DFT-HSE06 gives trigonal Sc4InGaS2 (No. 164) (superlattice with 2/2 periodicity) (remark: doubtful: it includes the strain energy of another functional's geometry) a formation energy of -1.3 eV/atom. DFT-r2SCAN gives NbWFe2Co8 (P-4m2) (1 + 1 superlattice) (remark: doubtful: it includes the strain energy of another functional's geometry) a formation energy of 0.0 eV/atom. DD-PBE0+SOC predicts that CdCN2 (R-3m) has a calculated bandgap of 4.3 eV. DFT-HSE06 gives Y2SnGe (C2/m) (2 + 2 superlattice) a formation energy of -0.9 eV/atom. DFT-HSE06 gives monoclinic BeHgSiGeAs4 (No. 3) (superlattice with 2/2 periodicity) a formation energy of -0.1 eV/atom. PET-OMAD-S (machine-learned potential) gives HfRuGe (Pnma) a formation energy of -0.7 eV/atom. HSE06+D3 predicts that a sheet of VSe2H (two layers, parallel, Se over Se) has a unit-cell parameter a of 3.206 Å, an out-of-plane distance between the outermost atoms of 10.49 Å and a centre-to-centre interlayer spacing of 7.157 Å. DFT-PBEsol gives Cs3Cu2I (P4/mmm) a formation energy of -0.2 eV/atom. r²SCAN+D3(BJ) predicts that SnSeS (P3m1) (4 + 4 superlattice) has a CBM effective mass of 0.35 mₑ. PET-OMAD-S (machine-learned potential) predicts that trigonal Au2InSn (No. 164) (superlattice with 2/2 periodicity) has a Hill shear modulus of 22.88 GPa, a modulus of elasticity (Hill average) of 62.96 GPa, a ν_VRH of 0.376, a speed of sound (longitudinal, polycrystalline) of 3.125 km s⁻¹, a speed of sound (shear waves, polycrystal) of 1.394 km s⁻¹ and a θD^el of 166.8 K. DFT (LDA) gives rhombohedral Zr4CuZnGa2 (No. 166) (remark: doubtful: it includes the strain energy of another functional's geometry) a formation energy of -0.4 eV/atom. DFT-PBEsol predicts that orthorhombic Nb2V2PdIn (No. 65) (superlattice with 1/1 periodicity) has a V/N of 16 Å³ per atom. SevenNet-0 (machine-learned potential) gives C15 ScAl2 (No. 227) an incompressibility of 90 GPa. DFT-HSE06 predicts that orthorhombic Ga2Al2PAs3 (No. 25) has a hole effective mass (harmonic mean over directions) of 0.226 mₑ. SevenNet-l3i5 (machine-learned potential) predicts that ScFeSiSe (C2/m) (2 + 2 superlattice) has a Hill shear modulus of 36.08 GPa, a modulus of elasticity (Hill average) of 95.85 GPa, a ν_VRH of 0.328, a speed of sound (longitudinal, polycrystalline) of 5.195 km s⁻¹, a speed of sound (shear waves, polycrystal) of 2.627 km s⁻¹ and a θD^el of 344.4 K. HISS gives L12 Pd3Sn (Pm-3m) a calculated bandgap of 0.0 eV. BEEF-vdW predicts that trigonal KNaCd2Bi2 (No. 164) has a D(E) averaged from about 0.4 eV below to about 0.4 eV above EF of 0.120 states/eV per atom. DFT-r2SCAN gives rhombohedral TiNi4 (No. 166) a magnetization M of 0.4 μB/atom. DFT (LDA) predicts that monoclinic Na2TiCrSe4 (No. 10) has a D(E) averaged from about 0.4 eV below to about 0.4 eV above EF of 0.507 states/eV per atom, a spin polarization near the Fermi level of 52.83 % and a maximum spin magnetic moment on a single atom of 3.088 μ_B. DSH predicts that tetragonal Al2S2Te (No. 109) has a calculated bandgap of 4.0 eV. DFT-r2SCAN gives Ta5Mn (Cmmm) a D(E) averaged from about 0.4 eV below to about 0.4 eV above EF of 0.944 states/eV per atom. DFT-PBEsol predicts that MoCoRhGa (P4/nmm) (1 + 1 superlattice) has a mass per unit volume of 10.38 g cm⁻³, a mean nearest-neighbour distance of 2.559 Å, a unit-cell parameter a of 3.868 Å, a unit-cell edge length c of 7.003 Å, an average distance from Rh to its 12 nearest neighbors of 2.707 Å and an average distance from Co to its 12 nearest neighbors of 2.597 Å. EAM (force field) predicts that orthorhombic Mo2Pd3Au3 (No. 47) (superlattice with 1/1 periodicity) has an incompressibility of 154 GPa. SCAN+rVV10 gives tetragonal Fe4Ti2SiGe (No. 123) (superlattice with 1/1 periodicity) a calculated bandgap of 0.8 eV.